compound & symmetry & system & theory & remark & result \\
\hline
monoclinic ZrSiN₂O & Cc, no. 9 & - & DFT (PBE) & - & ΔHf -1.80 eV per atom \\
trigonal ordered In₀.₅Ga₀.₅S₀.₂₅Se₀.₇₅ & P3m1, no. 156 & neutral vacancy on the gallium sublattice (VGa) (site 2 of 2), supercell size: 32 atoms, reference: pure elements & rev-vdW-DF2 & doubtful: it includes the strain energy of another functional's geometry & defect formation energy 2.25 eV \\
C40 tantalum disilicide & P6₄22, no. 181 & (0001) surface, t_film = 6.6 Å & vdW-DF2 & - & density of states within about 0.2 eV of the Fermi energy 0.867 states/eV per atom \\
trigonal Hg₆SSe₂Te₃ & P3m1, no. 156 & - & hybrid DFT (HSE06) & - & theoretical E_gap (HOMO-LUMO) 0.000 eV \\
tetragonal In₄Sc₇YN₁₂ & I4mm, no. 107 & - & r2SCAN+rVV10 & doubtful & hole eff. mass (directional harmonic avg.) 0.407 m0 \\
trigonal InScSe₃ & P3m1, no. 156 & - & DFT-LDA & doubtful: it includes the strain energy of another functional's geometry & ΔHf -1.08 eV per atom \\
rhombohedral ordered Zr₀.₅Ti₀.₅N & R-3m, no. 166 & neutral antisite titanium on the zirconium sublattice (TiZr), supercell size: 32 atoms, reference: pure elements & DFT (PBEsol) & doubtful: it includes the strain energy of another functional's geometry & defect formation energy 0.35 eV \\
monoclinic GaB₅Sb₅As & Cm, no. 8 & - & DFT (r2SCAN) & - & ΔHf 0.28 eV per atom \\
monoclinic GaCuSeTe & Cc, no. 9 & (010) surface, t_film = 8.3 Å & DFT (PBE) & - & surface energy γ 0.29 J m-2 \\
hexagonal Sn₅Mn₆YGe & P-6m2, no. 187 & - & MACE-MPA-0 (machine-learned potential) & - & volume per atom 17.8 Å³/atom \\
orthorhombic ordered Ge₀.₂₅Si₀.₇₅O₂ & Cmmm, no. 65 & neutral vacancy on the oxygen sublattice (VO) (site 2 of 3), supercell size: 24 atoms, reference: pure elements & DFT-LDA & doubtful: it includes the strain energy of another functional's geometry & defect formation energy 5.93 eV \\
monoclinic ordered Hf₀.₅Zr₀.₅O₂ & C2/m, no. 12 & - & SevenNet-l3i5 (machine-learned potential) & - & VRH shear modulus G 41.91 GPa; E_VRH 116.7 GPa; Poisson's ratio (Hill) 0.392; longitudinal sound velocity vl (polycrystalline) 6.082 km/s; vt (polycrystal) 2.566 km/s; Debye characteristic temperature from elastic data 354.2 K \\